With DFT (PBEsol), we obtain for Na2MgZrS4 [P2/m] (on the lattice of Na2MgZrSe4) (remark: without LO-TO splitting) a top zone-centre optical mode of 297 cm⁻¹.

Calculations on PbGe2F6 [C2/m] with DFT (PBEsol) (remark: without LO-TO splitting) yield a top zone-centre optical mode of 517 cm⁻¹.

With r2SCAN meta-GGA, we obtain for Al3In4N2Sb5 [R3m] (remark: without LO-TO splitting) a top zone-centre optical mode of 689 cm⁻¹.

With PET-OMAD-S (machine-learned potential), we obtain for cesium scandium selenide (CsScSe2) [C2/c] (remark: without LO-TO splitting) a top zone-centre optical mode of 366 cm⁻¹.